Benchmark for HoMn2O5 (Pbam)

Density
- calculated, r2SCAN+U: 6.8 g/cm³
- expt.: 6.69 g/cm³ (X-ray)